Simulation summary

W2Fe3Si (space group P63/mmc) was studied in MACE-MPA-0 (machine-learned potential), where its shear modulus (Hill average) equals 124.8 GPa, its Young's modulus (Hill average) equals 334.0 GPa, its elastic constant C11 equals 548.6 GPa, its elastic constant C12 equals 270.7 GPa, its elastic constant C13 equals 245.9 GPa and its elastic constant C33 equals 475.6 GPa.

Within PET-MAD-S 1.6 (machine-learned potential), YIn2GaAl3N7 (space group Cm) is found to have a shear modulus (Hill average) of 74.40 GPa, a Young's modulus (Hill average) of 193.9 GPa, a highest zone-centre vibration of the computed cell of 762.7 cm⁻¹, an energy of mixing from In3GaAl3N7 and Y3GaAl3N7 in the Cm structure of 1.897 meV/atom, a Poisson's ratio (Hill average) of 0.303 and a longitudinal speed of sound in a polycrystal of 7.100 km/s.

NiAs-type zirconium monotelluride was studied in PET-OMat-S (machine-learned potential), where its shear modulus (Hill average) equals 60.82 GPa, its Young's modulus (Hill average) equals 150.9 GPa, its elastic constant C11 equals 145.8 GPa, its elastic constant C12 equals 42.61 GPa, its elastic constant C13 equals 87.11 GPa and its elastic constant C33 equals 177.1 GPa.

Mo$_2$SSe$_5$W (space group Cm) was studied in PET-OMAD-S+D3(BJ) (machine-learned potential), where its shear modulus (Hill average) equals 47.41 GPa, its Young's modulus (Hill average) equals 117.3 GPa and its Poisson's ratio (Hill average) equals 0.238.

Within r2SCAN, WMn2Ga (space group P4/mmm) (remark: doubtful) is found to have a shear modulus (Hill average) of 63.61 GPa, a Young's modulus (Hill average) of 165.3 GPa, an elastic constant C11 of 181.6 GPa, an elastic constant C12 of 135.2 GPa, an elastic constant C13 of 100.0 GPa and an elastic constant C33 of 204.2 GPa.

Within HISS, AlInS$_4$Sr (space group P4/nbm) is found to have a shear modulus (Hill average) of 20.94 GPa, a Young's modulus (Hill average) of 52.91 GPa, an elastic constant C11 of 60.08 GPa, an elastic constant C12 of 19.50 GPa, an elastic constant C13 of 17.53 GPa and an elastic constant C33 of 119.3 GPa.

Within SevenNet-l3i5 (machine-learned potential), BaIO$_6$Rh (space group P312) is found to have a shear modulus (Hill average) of 33.45 GPa, a Young's modulus (Hill average) of 89.02 GPa, an elastic constant C11 of 156.1 GPa, an elastic constant C12 of 85.55 GPa, an elastic constant C13 of 55.25 GPa and an elastic constant C33 of 109.1 GPa.

Within SevenNet-l3i5 (machine-learned potential), C$_4$Hf$_5$N$_2$Zr (space group C2/m) is found to have a shear modulus (Hill average) of 142.1 GPa, a Young's modulus (Hill average) of 355.2 GPa, a highest zone-centre vibration of the computed cell of 684.0 cm⁻¹, an energy of mixing from Zr3C2N and Hf3C2N in the P-3m1 structure of 1.492 meV/atom, a Poisson's ratio (Hill average) of 0.250 and a longitudinal speed of sound in a polycrystal of 6.011 km/s.

Within PBEsol, KYTe4 (space group P4/nbm) is found to have a shear modulus (Hill average) of 16.75 GPa, a Young's modulus (Hill average) of 42.21 GPa, an elastic constant C11 of 65.80 GPa, an elastic constant C12 of 38.58 GPa, an elastic constant C13 of 11.60 GPa and an elastic constant C33 of 35.03 GPa.

Ag$_3$GaPd$_4$ (space group I4/mmm) was studied in MACE-MPA-0 (machine-learned potential), where its shear modulus (Hill average) equals 37.03 GPa, its Young's modulus (Hill average) equals 100.8 GPa, its elastic constant C11 equals 160.0 GPa, its elastic constant C12 equals 82.67 GPa, its elastic constant C13 equals 115.0 GPa and its elastic constant C33 equals 145.2 GPa.

rock-salt ZnO (space group Fm-3m) was studied in SevenNet-l3i5 (machine-learned potential), where its shear modulus (Hill average) equals 60.03 GPa, its Young's modulus (Hill average) equals 161.3 GPa, its elastic constant C11 equals 227.9 GPa, its elastic constant C12 equals 143.5 GPa, its elastic constant C44 equals 76.05 GPa and its Poisson's ratio (Hill average) equals 0.343. Experiment gives ZnO (P63mc) a Young's modulus of 123.5 GPa (bulk reference value, conventional grain size). Experiment gives ZnO (hexagonal, P63mc) a shear modulus of 45 GPa (polycrystal, 293 K) and a Poisson's ratio of 0.358 (293 K, polycrystal average from single-crystal data).

Within PET-OMat-S (machine-learned potential), CoMnS$_3$ (space group P2$_1$/m) is found to have a shear modulus (Hill average) of 45.06 GPa, a Young's modulus (Hill average) of 109.2 GPa, a Poisson's ratio (Hill average) of 0.212, a longitudinal speed of sound in a polycrystal of 5.238 km/s, a transverse speed of sound in a polycrystal of 3.168 km/s and an elastic Debye temperature of 417.8 K.

Within SevenNet-0 (machine-learned potential), Cu$_2$Pd$_3$ (space group P4/mmm) is found to have a shear modulus (Hill average) of 34.97 GPa, a Young's modulus (Hill average) of 97.74 GPa, an elastic constant C11 of 195.6 GPa, an elastic constant C12 of 135.0 GPa, an elastic constant C13 of 152.8 GPa and an elastic constant C33 of 162.1 GPa.

Au$_2$CuGaSc$_4$ (space group R-3m) was studied in PET-OMat-S (machine-learned potential), where its shear modulus (Hill average) equals 35.71 GPa, its Young's modulus (Hill average) equals 94.89 GPa, its elastic constant C11 equals 148.7 GPa, its elastic constant C12 equals 69.76 GPa, its elastic constant C13 equals 59.36 GPa and its elastic constant C33 equals 156.1 GPa.

Ni$_3$PdPtZr (space group R3m) was studied in SevenNet-l3i5 (machine-learned potential), where its shear modulus (Hill average) equals 53.06 GPa, its Young's modulus (Hill average) equals 144.1 GPa, its highest zone-centre vibration of the computed cell equals 338.4 cm⁻¹, its Poisson's ratio (Hill average) equals 0.357, its longitudinal speed of sound in a polycrystal equals 4.623 km/s and its transverse speed of sound in a polycrystal equals 2.178 km/s.

Within PET-OMat-S (machine-learned potential), Mo7WCr (space group Fmm2) is found to have a shear modulus (Hill average) of 112.0 GPa, a Young's modulus (Hill average) of 292.2 GPa, a highest zone-centre vibration of the computed cell of 265.0 cm⁻¹, an energy of mixing from Mo8Cr and W8Cr in the I4/mmm structure of -2.963 meV/atom, a Poisson's ratio (Hill average) of 0.305 and a longitudinal speed of sound in a polycrystal of 6.055 km/s.

Within PET-OMat-S (machine-learned potential), Al$_4$AsInP$_3$Sb (space group Cm) is found to have a shear modulus (Hill average) of 37.02 GPa, a Young's modulus (Hill average) of 93.54 GPa, a highest zone-centre vibration of the computed cell of 412.1 cm⁻¹, an energy of mixing from InAl4AsSb4 and InAl4AsP4 in the Imm2 structure of 27.74 meV/atom, a Poisson's ratio (Hill average) of 0.263 and a Vickers hardness (empirical estimate) of 5.590 GPa.

Ti2FeAl3 (space group P63/mmc) was studied in SevenNet-l3i5 (machine-learned potential), where its shear modulus (Hill average) equals 65.28 GPa, its Young's modulus (Hill average) equals 169.0 GPa, its elastic constant C11 equals 227.0 GPa, its elastic constant C12 equals 107.1 GPa, its elastic constant C13 equals 83.08 GPa and its elastic constant C33 equals 235.2 GPa.

Within PET-OMAD-S (machine-learned potential), C$_3$Nb$_2$Ta (space group P4/nmm) is found to have a shear modulus (Hill average) of 143.1 GPa, a Young's modulus (Hill average) of 367.2 GPa, an elastic constant C11 of 464.4 GPa, an elastic constant C12 of 251.0 GPa, an elastic constant C13 of 134.6 GPa and an elastic constant C33 of 569.5 GPa.

Au$_4$CaPd$_2$ (space group I4/mmm) was studied in PET-MAD-S 1.6 (machine-learned potential), where its shear modulus (Hill average) equals 29.66 GPa, its Young's modulus (Hill average) equals 81.68 GPa, its elastic constant C11 equals 142.0 GPa, its elastic constant C12 equals 103.5 GPa, its elastic constant C13 equals 80.34 GPa and its elastic constant C33 equals 182.8 GPa.

scheelite-type zirconium silicate was studied in N12, where its shear modulus (Hill average) equals 112.9 GPa, its Young's modulus (Hill average) equals 293.9 GPa, its elastic constant C11 equals 449.6 GPa, its elastic constant C12 equals 198.6 GPa, its elastic constant C13 equals 155.8 GPa and its elastic constant C33 equals 333.8 GPa. In experiments on ZrSiO4 (phase not stated), the Young's modulus is 195 GPa (298 K). In experiments on ZrSiO4 (zircon, I41/amd), the shear modulus is 109 GPa (single crystal, 298 K, isotropic average, nonmetamict).

Within PET-OMAD-S (machine-learned potential), AgPd$_2$Sc$_2$ (space group P4/mbm) is found to have a shear modulus (Hill average) of 35.94 GPa, a Young's modulus (Hill average) of 96.90 GPa, an elastic constant C11 of 152.1 GPa, an elastic constant C12 of 93.66 GPa, an elastic constant C13 of 86.20 GPa and an elastic constant C33 of 127.7 GPa.

RuRh3 (space group I4/mmm) was studied in PET-OMat-S (machine-learned potential), where its shear modulus (Hill average) equals 153.4 GPa, its Young's modulus (Hill average) equals 384.2 GPa, its elastic constant C11 equals 407.3 GPa, its elastic constant C12 equals 183.9 GPa, its elastic constant C13 equals 183.7 GPa and its elastic constant C33 equals 405.6 GPa.

Within PBEsol, As$_2$Ga$_3$In$_3$Sb$_4$ (space group Cm) is found to have a shear modulus (Hill average) of 26.32 GPa, a Young's modulus (Hill average) of 67.24 GPa, a Poisson's ratio (Hill average) of 0.277 and a Vickers hardness (empirical estimate) of 3.974 GPa.

chalcopyrite zinc tin antimonide was studied in PBEsol, where its shear modulus (Hill average) equals 23.66 GPa, its Young's modulus (Hill average) equals 60.83 GPa, its elastic constant C11 equals 68.52 GPa, its elastic constant C12 equals 36.94 GPa, its elastic constant C13 equals 36.18 GPa and its elastic constant C33 equals 69.50 GPa.

SnGe4S3Te2 (space group R3m) was studied in PBEsol, where its shear modulus (Hill average) equals 23.29 GPa, its Young's modulus (Hill average) equals 59.75 GPa, its elastic constant C11 equals 104.3 GPa, its elastic constant C12 equals 26.11 GPa and its elastic constant C13 equals 29.21 GPa.

Ir$_4$Mo$_5$Ni$_2$W (space group Cm) was studied in MACE-MPA-0 (machine-learned potential), where its shear modulus (Hill average) equals 94.89 GPa, its Young's modulus (Hill average) equals 257.7 GPa, its highest zone-centre vibration of the computed cell equals 181.0 cm⁻¹, its energy of mixing from Mo3Ir2Ni and W3Ir2Ni in the P-6m2 structure equals -0.610 meV/atom, its Poisson's ratio (Hill average) equals 0.358 and its longitudinal speed of sound in a polycrystal equals 5.360 km/s.

Pb$_4$SSe$_2$Te (space group C2/m) was studied in PBEsol, where its shear modulus (Hill average) equals 28.63 GPa, its Young's modulus (Hill average) equals 72.56 GPa, its Poisson's ratio (Hill average) equals 0.267, its longitudinal speed of sound in a polycrystal equals 3.306 km/s and its transverse speed of sound in a polycrystal equals 1.863 km/s.

CsSr2O6I (space group R3) was studied in r2SCAN, where its shear modulus (Hill average) equals 21.75 GPa, its Young's modulus (Hill average) equals 58.61 GPa, its elastic constant C11 equals 106.1 GPa, its elastic constant C12 equals 51.27 GPa, its elastic constant C13 equals 48.71 GPa and its elastic constant C33 equals 76.28 GPa.

Within PBEsol, CrIn$_2$O$_6$Sc (space group R3) is found to have a shear modulus (Hill average) of 77.37 GPa, a Young's modulus (Hill average) of 203.3 GPa, an elastic constant C11 of 310.8 GPa, an elastic constant C12 of 158.1 GPa, an elastic constant C13 of 126.8 GPa and an elastic constant C33 of 227.2 GPa.

Within MACE-MPA-0 (machine-learned potential), Co4CuPt3Ni6 (space group P1) is found to have a shear modulus (Hill average) of 93.25 GPa, a Young's modulus (Hill average) of 243.1 GPa, a highest zone-centre vibration of the computed cell of 250.8 cm⁻¹, an energy of mixing from Co2Pt2Ni3 and Co2Cu2Ni3 in the C2/m structure of -0.842 meV/atom, a Poisson's ratio (Hill average) of 0.304 and a longitudinal speed of sound in a polycrystal of 5.245 km/s.

HfZrTi2S8 (space group C2/m) was studied in MACE-MPA-0+D3(BJ) (machine-learned potential), where its shear modulus (Hill average) equals 25.77 GPa, its Young's modulus (Hill average) equals 64.66 GPa and its Poisson's ratio (Hill average) equals 0.255.